First-principles data

ruthenium aluminide (RuAl) in Pm3̄m, #221, vacancies created by randomly removing Ru atoms, concentration 6% on the ruthenium sublattice, 2.8 per 100 sites overall by DFT (PBEsol) => typical distance from Ru to the nearest Ru 2.95 Å, typical distance from Ru to the nearest Al 2.56 Å, typical distance from Al to the nearest Al 2.95 Å